Computed values

Compound; Symmetry; Case; Functional; Remark; Result
orthorhombic strontium orthostannate (Sr₂SnO₄); Cmce, orthorhombic; Re dopant on a Sn site, 1-in-4 replacement; DFT (r2SCAN); doubtful: two programs disagree under PBEsol; largest spin moment on one atom 1.673 μB
monoclinic PtZn4Co4; Cm, No. 8; -; PET-OMat-S (machine-learned potential); -; bulk modulus 138 GPa
trigonal RbLiRuF6; P312, No. 149; -; SevenNet-0 (machine-learned potential); -; "elastic constant C44 11.75 GPa; Poisson's ratio (Hill average) 0.325; longitudinal speed of sound in a polycrystal 3.527 km/s; transverse speed of sound in a polycrystal 1.795 km/s; elastic Debye temperature 233.0 K"
tetragonal CaY2Pd; P4/mmm, No. 123; -; N12; -; density of states within about 0.4 eV of the Fermi level 1.146 states/eV per atom
tetragonal HfZr2NbN4; P4/mmm, No. 123; -; HSE03; -; density of states within about 0.2 eV of the Fermi level 0.318 states/eV per atom
PtCu4; -; (001) film, about 7 Å thick, with Co for the outermost Cu; DFT (r2SCAN); -; net moment 0.85 μB/atom
tetragonal SrAu2Sn2(100) surface; P4/nmm, No. 129; 9.3 Å film; DFT (PBEsol); doubtful; density of states within about 0.2 eV of the Fermi level 0.527 states/eV per atom
rhombohedral Mn3Ga4; R-3m, No. 166; -; DFT (r2SCAN); doubtful: it includes the strain energy of another functional's geometry; energy of formation -0.12 eV/atom
orthorhombic ZrAg4(001) surface; Immm, No. 71; 7.3 Å film; r2SCAN+SOC; -; calculated band gap 0.00 eV
Pb4Sn4Se2Te3S3; C2/m; -; r2SCAN+rVV10; doubtful: the cell and its end members may not have kept one structure; energy of mixing from Pb2Sn2SeTe3 and Pb2Sn2SeS3 in the Cmmm structure 19.67 meV/atom
Na2TiNi2S4; C2/m; (010) surface, 7.0 Å film; hybrid DFT (HSE06); doubtful: it includes the strain energy of another functional's geometry; surface energy 0.55 J/m2
Mo4S7Te; P3m1; neutral S vacancy (site 3 of 7), 36-atom cell, from the pure elements; SOGGA11; doubtful: it includes the strain energy of another functional's geometry; defect formation energy 2.49 eV